DFT results

tetragonal CdNaSi (space group P4/nmm); LDA; E_f 0.10 eV per atom
trigonal NiFeSe (space group P-3m1); LDA (remark: doubtful: it includes the strain energy of another functional's geometry); E_f 0.02 eV per atom
orthorhombic InKS2 (space group Pna2_1); r2SCAN; E_f -1.13 eV per atom
tetragonal Pb4CdS5 (space group I4/mmm); r2SCAN; E_f -0.68 eV per atom
monoclinic GaIn2NaI4 (space group P2/m); GAM; E_f -0.78 eV per atom
cubic Ru2Si (space group Fm-3m); MACE-MPA-0 (machine-learned potential); E_f -0.10 eV per atom
triclinic H2GaCl5 (space group P1); r2SCAN (remark: doubtful: it includes the strain energy of another functional's geometry); E_f -0.92 eV per atom
triclinic Al2Ga2PSb3 (space group P1), P1 ordering, 42% unlike pairs; r2SCAN; E_f -0.29 eV per atom